At the r2SCAN level, Sc4Rh3Pt (space group R-3m) shows a scandium 3d density of states at the Fermi energy per eV per scandium atom of 0.35, a rhodium 4d density of states at the Fermi energy per eV per rhodium atom of 0.54 and a platinum 5d density of states at the Fermi energy per eV per platinum atom of 0.31.

At the r2SCAN level, Hf3Zn2 (space group P4/mmm) shows a hafnium 5d density of states at the Fermi energy per eV per hafnium atom of 0.63 and a zinc 3d density of states at the Fermi energy per eV per zinc atom of 0.010.

At the r2SCAN level, TaCuAu (space group P-6m2) shows a tantalum 5d density of states at the Fermi energy per eV per tantalum atom of 0.61, a copper 3d density of states at the Fermi energy per eV per copper atom of 0.064 and a gold 5d density of states at the Fermi energy per eV per gold atom of 0.061.

According to r2SCAN, MoFeRh2 (space group I4/mmm) has a molybdenum 4d density of states at the Fermi energy per eV per molybdenum atom of 0.68, an iron 3d density of states at the Fermi energy per eV per iron atom of 0.81 and a rhodium 4d density of states at the Fermi energy per eV per rhodium atom of 0.39.

According to r2SCAN, Pu2Mo3Si4 (space group P21/c) has a plutonium 6d density of states at the Fermi energy per eV per plutonium atom of 0.23, a plutonium 5f density of states at the Fermi energy per eV per plutonium atom of 1.91, a molybdenum 4d density of states at the Fermi energy per eV per molybdenum atom of 0.76 and a silicon 3p density of states at the Fermi energy per eV per silicon atom of 0.093.

According to r2SCAN, Ca3Pd7Ag2 (space group R-3m) has a calcium 3d density of states at the Fermi energy per eV per calcium atom of 0.12, a palladium 4d density of states at the Fermi energy per eV per palladium atom of 0.37 and a silver 4d density of states at the Fermi energy per eV per silver atom of 0.032.

According to r2SCAN+rVV10, Sn3P2Se6 (space group P-3) has a tin 5s density of states at the Fermi energy per eV per tin atom of 0.001, a tin 5p density of states at the Fermi energy per eV per tin atom of 0.019, a phosphorus 3p density of states at the Fermi energy per eV per phosphorus atom of 0.008 and a selenium 4p density of states at the Fermi energy per eV per selenium atom of 0.004.

At the r2SCAN level, Sr5Rh3 (space group P63/mcm) shows a strontium 4d density of states at the Fermi energy per eV per strontium atom of 0.36 and a rhodium 4d density of states at the Fermi energy per eV per rhodium atom of 0.34.

At the r2SCAN level, NbIrGa (space group P-62m) shows a niobium 4d density of states at the Fermi energy per eV per niobium atom of 0.54, an iridium 5d density of states at the Fermi energy per eV per iridium atom of 0.31, a gallium 4s density of states at the Fermi energy per eV per gallium atom of 0.011 and a gallium 4p density of states at the Fermi energy per eV per gallium atom of 0.19.

According to r2SCAN, MgNi2IrB (space group P4/mmm) has a nickel 3d density of states at the Fermi energy per eV per nickel atom of 0.16, an iridium 5d density of states at the Fermi energy per eV per iridium atom of 0.14 and a boron 2p density of states at the Fermi energy per eV per boron atom of 0.018.

At the r2SCAN level, LaCuZn2Ga (space group Imm2) shows a lanthanum 5d density of states at the Fermi energy per eV per lanthanum atom of 1.35, a lanthanum 4f density of states at the Fermi energy per eV per lanthanum atom of 0.10, a copper 3d density of states at the Fermi energy per eV per copper atom of 0.14, a zinc 3d density of states at the Fermi energy per eV per zinc atom of 0.016, a gallium 4s density of states at the Fermi energy per eV per gallium atom of 0.033 and a gallium 4p density of states at the Fermi energy per eV per gallium atom of 0.62.

At the r2SCAN+U level, CuNiAuO4 (space group Imma) shows a copper 3d density of states at the Fermi energy per eV per copper atom of 0.43, a nickel 3d density of states at the Fermi energy per eV per nickel atom of 0.21, a gold 5d density of states at the Fermi energy per eV per gold atom of 0.45 and an oxygen 2p density of states at the Fermi energy per eV per oxygen atom of 0.33.